Calculations on GaAlBi2 [P-4m2] (+4.5% shear strain between [100] and [001]) with GGA-PBE yield an E_strained − E_unstrained of 5.023 meV/atom and a shearing stress (τ) of 1.134 GPa.